Simulation summary

r2SCAN meta-GGA predicts that the Ba-Ag-In compound Ba₂Ag₃In₂ (Cmcm) has an rms group velocity of electrons at the Fermi energy of 4.78 10⁵ m/s, an ωp (E ∥ a) of 3.16 eV, a plasma frequency along the b axis of 2.85 eV and an intraband plasma frequency for c-axis polarisation of 3.53 eV. r2SCAN meta-GGA predicts that the Ti-Ru compound Ti₃Ru (Immm) has an rms group velocity of electrons at the Fermi energy of 3.00 10⁵ m/s, an ωp (E ∥ a) of 4.48 eV, a plasma frequency along the b axis of 3.71 eV and an intraband plasma frequency for c-axis polarisation of 3.56 eV. r2SCAN meta-GGA predicts that barium silicide (Ba₂Si₃) (Cmcm) has an rms group velocity of electrons at the Fermi energy of 4.85 10⁵ m/s, an ωp (E ∥ a) of 2.17 eV, a plasma frequency along the b axis of 1.14 eV and an intraband plasma frequency for c-axis polarisation of 4.56 eV. r2SCAN meta-GGA gives zirconium aluminum carbide (ZrAl₃C₃) (P6₃/mmc) an rms group velocity of electrons at the Fermi energy of 7.67 10⁵ m/s, an ωp (E ∥ a) of 5.15 eV, a plasma frequency along the b axis of 5.15 eV and an intraband plasma frequency for c-axis polarisation of 1.00 eV.